Computed values

With r²SCAN, we obtain for Mg3ScN3 (P63/mmc) a formation energy from the elements of -1.19 eV/atom.
Calculations on ZnBe3Te4 (P3m1) with DD-RSH-CAM with spin-orbit coupling yield a calculated band gap of 2.28 eV.
With r²SCAN, we obtain for LuAl23B48 (P6/mmm) a density of 3.53 g/cm3, a formation energy with respect to competing phases of 33 meV per atom, an atomization energy per atom of 5.40 eV/atom and a density of states at the Fermi energy of 0.11 per eV per atom.
Calculations on LaSb3S6 (P21/m) with HSE yield a calculated lowest direct bandgap of 1.61 eV.
With r²SCAN, we obtain for Li5AlO4 (Pbca) a STH binding energy of 0.85 eV and an ε_STH − ε_VBM of 2.21 eV.
Calculations on Ba2PdSi (R3m) with r2SCAN+rVV10 yield a formation energy from the elements of -0.58 eV/atom.
With r2SCAN+rVV10, we obtain for Rb2InGaTe4 (I-42m) a G of 13 GPa and an E-modulus of 33 GPa.
Calculations on Ba2NdFe3O9 (P-3c1) with r2SCAN+U yield a formation energy from the elements of -2.37 eV/atom.
Calculations on RbSc3Hf2N6 (P63/mmc) with r²SCAN yield a calculated lowest direct bandgap of 1.93 eV.
Calculations on Zr4Cu2Si5S3 (P4mm) with r2SCAN+rVV10 yield a calculated band gap of 0.00 eV.
Calculations on the (10-10) facet of Cu3AuO4 (P-6m2) with r²SCAN yield a surface energy σ of 0.73 J m⁻².
Calculations on baryte (BaSO4) with HSE yield a calculated lowest direct bandgap of 8.18 eV.
Calculations on YAgScGaO5 (P31m) with r2SCAN, without spin-orbit coupling, over all directions yield a CBM effective mass of 0.50 mₑ.
Calculations on Bi3SeBr7 (P3m1) with r²SCAN yield a bulk modulus B of 10 GPa.
With r2SCAN+rVV10, we obtain for Pm2Sn2O7 (Fd-3m) (remark: 4f moments left out) a net spin moment of 0.00 μ_B/atom.
With r²SCAN, we obtain for Li3SrSiO3N (P-1) a V/N of 10.9 Å³ per atom.
With r²SCAN, we obtain for ZnBe4PoTe4 (R3m) a bulk modulus B of 55 GPa.
With r2SCAN+U, we obtain for Fe2W2MoO12 (Pbcn) (element: O) an E_f(V_O) at the surface of 3.97 eV.
With r²SCAN, we obtain for InGaN2 (P-4m2) a density of 6.60 g/cm3, a formation energy with respect to competing phases of 62 meV per atom and an atomization energy per atom of 4.02 eV/atom.
Calculations on Ti3HCl5 (P31m) with HSE yield a calculated lowest direct bandgap of 1.52 eV.
With r2SCAN+U, scaled to measurement, we obtain for Mg10Hg2B18O39 (Cm) a r²SCAN+U emission energy Eem of Mn²⁺ of 2.34 eV.
Calculations on ScGa4N5 (R3m) with r²SCAN yield a net spin moment of 0.00 μ_B/atom.
With r²SCAN, we obtain for HfSn2O6 (P42/mnm) an electronic contribution to the dielectric constant from r2SCAN of 4.15.
Calculations on HgAl2F6 (Fd-3m) with r²SCAN yield a G of 62 GPa and an E-modulus of 151 GPa.
Calculations on AlSe (P63/mmc) with HSE yield a formation energy from the elements of -0.85 eV/atom.
With r²SCAN, we obtain for the (001) surface of TaMo5HTe8 (P-1) a vacuum work function of 5.10 eV.
With HSE, we obtain for Mg3VS4 (P-3m1) a calculated band gap of 2.66 eV.
Calculations on Ho16HfCo31Si32 (P-42m) with a learned potential, on a structure that the potential relaxed and DFT didn't yield an equilibrium volume V0 from ML force field relaxation only (no DFT relaxation) of 14.56 Å³ per atom, a formation energy from a machine-learning potential on its own relaxed structure without DFT relaxation of -0.796 eV/atom and a ML-potential decomposition energy (negative if stable, structure relaxed by the potential and not by DFT) of 26 meV per atom.
Calculations on NbTcO6 (P-421m) with r2SCAN+rVV10 yield a calculated band gap of 1.60 eV.
With G₀W₀@r2SCAN, we obtain for α-quartz-type GaAsO4 (P3121) (gap: G0W0) a calculated G0W0 direct quasiparticle gap of 6.73 eV.
Calculations on Na7AgSi8O8N8 (P1) with r2SCAN+rVV10 yield a net spin moment of 0.00 μ_B/atom.
With r2SCAN+U, we obtain for YNi3Ga9 (R32) a V/N of 15.7 Å³ per atom.